With r2SCAN+rVV10, we obtain for MnHg2Cs3Cl9 (space group R-3m) a density of 4.44 g/cm³, an energy above competing phases of 14 meV/atom and a cohesive energy of 2.94 eV/atom.
Calculations on PdDy2Ge (space group P21/m) with r²SCAN yield a density of 9.21 g/cm³, an energy above competing phases of 16 meV/atom and a states at Fermi level of 0.20 per eV per atom.
Calculations on ScAgBa2O4 (space group P4/mmm) with r2SCAN+rVV10 yield an energy of formation of -2.77 eV per atom.
With r2SCAN+rVV10, we obtain for Y2CaTe3 (space group P-3m1) a density of 5.56 g/cm³, an energy above competing phases of 19 meV/atom, a cohesive energy of 4.73 eV/atom and a states at Fermi level of 0.36 per eV per atom.
Calculations on a (210) slab of Sc16Mg7PbO32 (space group P-43m) with r²SCAN (remark: perhaps lowered by a distortion) yield a surface energy of 1.55 J/m².
With PBE0, we obtain for Ti8NiCa3F40 (space group Cm) a density of 2.66 g/cm³ and an energy above competing phases of 36 meV/atom.
Calculations on IrPtCa2O6 (space group P21/c) with r²SCAN yield a shear modulus of 69 GPa and a Young's modulus of 183 GPa.
Calculations on a (10-1) slab of CoLi4SbO6 (space group C2) with r²SCAN (remark: on (10−1), O next to Sb, H to O) yield an energy of H2O's fragments side by side in r2SCAN of -1.23 eV.
Calculations on Mo2NbO8 (space group C2/m) with r2SCAN+rVV10 yield an exfoliation energy of 33.0 meV/Å².
Calculations on a (111) slab of pyrochlore Ru2Bi2O7 with r²SCAN (remark: on the first side of (111), C next to Ru, H to O and Ru) yield a barrier to splitting adsorbed CH4 in r2SCAN of 1.15 eV, a barrier to splitting gaseous CH4 in r2SCAN of 0.901 eV and a transition-state energy for splitting CH4 in r2SCAN of 0.90 eV.
With r²SCAN, we obtain for a (20-1) slab of Mg4Cu8Ge4Te15S (space group Cm) (remark: may be polar) a surface energy of 0.42 J/m².
Calculations on CaBiO3 (space group R3) with r²SCAN yield a volume of 14.9 Å³ per atom.
With r²SCAN, we obtain for a (111) slab of spiroffite-type Co2Te3O8 an adsorption energy of H2O on a metal or metalloid ion of -0.86 eV, an adsorption energy of NH3 on a metal or metalloid ion of -1.13 eV and an adsorption energy of H2O on a metal or metalloid ion less that of NH3 of 0.27 eV.
Calculations on the (103) surface of HfZr2O (space group Pnna) with r²SCAN yield a work function of 3.62 eV.
With r²SCAN, we obtain for BiFe15Ti16 (space group Fm-3m) a density of 6.66 g/cm³, an energy above competing phases of 58 meV/atom, a cohesive energy of 4.78 eV/atom and a states at Fermi level of 0.76 per eV per atom.
With HSE, we obtain for CdCu2SiTe2S2 (space group C2) a volume of 23.5 Å³ per atom.
With r²SCAN, we obtain for Cu2HgSnS4 (space group I-42m) a net moment of 0.00 μB per atom.
With G0W0 with the Bethe-Salpeter equation (from r2SCAN), we obtain for Ca3Si2O7 (space group P21/c) a calculated optical gap by G0W0 and the Bethe-Salpeter equation of 6.66 eV, an energy of the lowest direct exciton by G0W0 and the Bethe-Salpeter equation of 6.66 eV and a calculated binding energy of the exciton that the optical gap counts of 0.76 eV.
With r²SCAN, we obtain for a (111) slab of Al8In8Zn7CdO32 (space group Fmm2) a surface energy of 1.41 J/m².
With r2SCAN+U, we obtain for InNi15Si8O32 (space group Cm) a volume of 9.5 Å³ per atom.
With r²SCAN, we obtain for Sc15C19 (space group P4/mnc) a shear modulus of 91 GPa and a Young's modulus of 224 GPa.
With the study of adsorption in HSE06 (starting from r2SCAN+rVV10's structures), we obtain for a (102) slab of SnMgCu2Te4 (space group I-42m) (slab: large) (remark: at this coverage) an adsorption energy of H by HSE06 of 0.05 eV.
Calculations on V2Mg2BaO8 (space group P-3) with r2SCAN+U yield a shear modulus of 22 GPa and a Young's modulus of 59 GPa.
Calculations on a (20-1) slab of Ru2Mo (space group C2/m) with r²SCAN yield a work function of 4.77 eV.